Simulation summary

Compound	Space group	Functional	Remark	Formation energy [eV/atom]
orthorhombic TiZr₂NbSi₄	#47	PBEsol	-	-0.56
DyMn6GaGe5	P-6m2	PBE	-	-0.29
ScBN2	Amm2	PBEsol	-	-1.19
hexagonal MoReTe₄	#187	PET-OMat-S (machine-learned potential)	doubtful: it includes the strain energy of another functional's geometry	-0.02
orthorhombic In₂AlAs₂Sb	#44	optB88-vdW	-	-0.23
orthorhombic lanthanum scandium oxide	#62	SevenNet-0 (machine-learned potential)	-	-3.58
orthorhombic Al₃BSb₂As₂	#25	LDA	doubtful: it includes the strain energy of another functional's geometry	-0.01
tetragonal Pb₂TiTaO₆	#123	MACE-MPA-0 (machine-learned potential)	-	-2.36
trigonal Sn₃BrI₅	#156	rVV10	-	-0.91
GaAl4PAs4	R3m	PET-OMat-S+D3(BJ) (machine-learned potential)	-	-0.41
hexagonal AlWN₂	#187	PET-OMAD-S (machine-learned potential)	-	-0.57
tetragonal YSc₄Al₂N₇	#107	MS2	doubtful: it includes the strain energy of another functional's geometry	-1.65
rhombohedral ordered Ga₀.₇₅Al₀.₂₅Sb	#160	PBE	-	-0.17
Li2MgNb2O7	I4/mmm	MACE-MPA-0 (machine-learned potential)	-	-2.48
trigonal ordered ReS₀.₅Se₁.₅	#156	PBE	doubtful: it includes the strain energy of another functional's geometry	-0.11
hexagonal VGaP	#189	PBEsol	-	-0.29